DFT results

r2SCAN+rVV10 shifted to the HSE06 gap gives NaNpCl6 (space group C2/m) a refractive index at 589 nm (perpendicular to the bc plane) of 1.93, a refractive index at 589 nm (along b) of 1.96 and a refractive index at 589 nm (along c) of 1.97.